CH2C(CH2)NH2/CoSi2(111) (Si-terminated) by rev-vdW-DF2 -> minimum adsorbate–surface C–Si distance 2.03 Å, intramolecular C–C bond length of the adsorbed species 1.46 Å, C-N bond length of the adsorbed species 1.33 Å
reduced-density amorphous InGaZnO4 (ρ = 4.75 g cm⁻³), Ga atom (bonded to 4 O; 3.76 Å from the defect) at interstitial H (charge +1; as a hydroxyl; nearest metals Zn at 2.4 Å, Zn at 2.4 Å, Ga at 2.7 Å, In at 2.9 Å and Zn at 3.4 Å) by LAK on r2SCAN geometries (remark: such values missed their lab check; a learned potential made the glass) -> gallium-71 quadrupolar coupling C_Q 13.1 MHz
MoS2 monolayer with an H adatom density of 8.6 nm⁻², in-plane supercell area: 1.40 nm2 by r2SCAN+rVV10 (remark: a rebuilt layer, which a real surface needn't reach) -> pre-modification mean Bader charge of surface Mo that becomes bonded to 2 added H 1.33 e, average Bader charge on surface Mo atoms with 2 added H, after surface modification 1.29 e, mean d(Mo–S) of intact back bonds, pre-modification, surface Mo receiving 2 added H 2.403 Å, mean interatomic distance along intact Mo–S back bonds in the modified surface, for surface Mo binding 2 added H 2.453 Å
amorphous gallium zinc oxide (5:1 Ga:Zn) with one O replaced by N, O site, originally CN = 3 with r(O–Ga) = 1.84, 1.92, 1.96 Å by r2SCAN meta-GGA (remark: a learned potential made the glass; not checked against measurements, and a related check on crystals missed; a single hole may be bound too weakly; one site in one model) -> (+1/0) level's depth below the conduction band minimum 1.77 eV, (0/−1) level's depth below the conduction band minimum 0.99 eV, (+1/0) level relative to the valence band maximum 0.61 eV, (0/−1) level relative to the valence band maximum 1.40 eV
LaGaO3 in its ilmenite form, fully relaxed by DFT-LDA (remark: not checked against measurements; the ilmenite-type cell is probably only metastable; the ilmenite-type cell's phonons weren't tested) -> energy with the perovskite phase taken as zero 1139.2 meV per formula unit
gas-phase dissociation Ga(OMe)⁺ → Ga + OCH3⁺ (rearranged) by ωB97M-V//ωB97X-D3(BJ) (remark: not checked against measurements) -> dissociation energy D_0 2.28 eV
interstitially O-doped (113) twin boundary of C54-TiSi2, 2.79 nm⁻² solute, setting a < b < c by LAK + Landauer transport (remark: the same calculation in r2SCAN missed its lab check on pure metals' clean boundaries; may not be converged) -> segregation-induced change in GB specific resistance 0.55 fΩ m², specific resistance 2.21 fΩ m², mean electron reflection probability 57.1 %, Landauer–Büttiker conductance per unit area 0.2587 ×10¹⁵ S/m²
In-Ga-Zn oxide (amorphous, 1:3:2 metal atomic ratio), Zn atom (neighbours O at 1.94, 1.98 and 2.11 Å; H at 1.63 Å; nearest metal Ga at 3.00 Å; 1.63 Å from the defect) at an O vacancy holding one H (charge -1; as H on metal; the missing O was bonded to 1 In, 1 Ga and 2 Zn; nearest metals Ga at 1.5 Å, Zn at 1.9 Å, Zn at 2.6 Å, In at 2.7 Å and Ga at 3.6 Å) by HSE06 ΔSCF on r2SCAN geometries (remark: not checked against measurements; a learned potential made the glass; it may ionize in a larger cell; metals trap two of the electrons, and in HSE06 such forms are almost never as stable as charge +1; without the cell's charged background, about 0.2 eV higher per unit of positive charge) -> ΔBE(Zn 2p) relative to the Zn mean in the defect-free film 0.08 eV